Computed values

When MgGeO3 [R32] (+1.6% (11-20) biaxial strain) is calculated with PBEsol+D3(BJ) (remark: doubtful), the directionally averaged hole effective mass (harmonic mean) is 2.404 mₑ.
When Cu2AlGaO4 [Imm2] (-1% biaxial strain in the (001) plane) is calculated with r2SCAN+D4 (remark: doubtful), the directionally averaged hole effective mass (harmonic mean) is 2.176 mₑ.
When willemite-II Si3N4 (+1% (111) biaxial strain) is calculated with PBE (remark: doubtful), the directionally averaged hole effective mass (harmonic mean) is 1.320 mₑ and the E_strain is 3.455 meV atom⁻¹.
When Ga3PAs2 [Cc] (biaxially strained by +2.25% in the (010) plane, cell otherwise fixed) is calculated with PBEsol, the directionally averaged hole effective mass (harmonic mean) is 0.083 mₑ, the E_strain is 11.44 meV atom⁻¹ and the mean biaxial stress (tension positive) is 3.731 GPa.
We ran PBEsol on ZnCdV2O7 [C2/m] (C2 order with 67% unlike pairs) and found that its directionally averaged hole effective mass (harmonic mean) is 2.268 mₑ and its relative energy vs. the C2 ordering with 100% heteroatomic pairs is -3.231 meV atom⁻¹.
We ran LDA on Ba2AlTaO6 [P4/mmm] and found that its directionally averaged hole effective mass (harmonic mean) is 1.407 mₑ.
We ran PBEsol on ordered CdSe0.5Te0.5 [Cm] (-1% (001) biaxial strain) (remark: doubtful: the gap is so narrow that the bands may be inverted) and found that its directionally averaged hole effective mass (harmonic mean) is 0.121 mₑ.
When WSSe [Cm] is calculated with LDA, the directionally averaged hole effective mass (harmonic mean) is 0.728 mₑ.
We ran AM05 on GeTiO3 [P4mm] and found that its directionally averaged hole effective mass (harmonic mean) is 0.645 mₑ.
We ran PBEsol on SrPbTi2O6 [Pmm2] (+3% shear strain between [001] and [100]) (remark: doubtful: two programs disagree under PBEsol) and found that its directionally averaged hole effective mass (harmonic mean) is 0.958 mₑ.
We ran PBE+rVV10L on ordered Zr0.75Hf0.25O2 [P4/mmm] (at p = 3 GPa) (remark: doubtful) and found that its directionally averaged hole effective mass (harmonic mean) is 0.710 mₑ.
When an atomically thin sheet of ZrSn3S8 (-1.2% equibiaxial in-plane strain) is calculated with r2SCAN, the directionally averaged hole effective mass (harmonic mean) is 0.379 mₑ, the E_strain is 3.605 meV atom⁻¹ and the mean in-plane 2D stress (positive = tensile) is -1.198 N/m.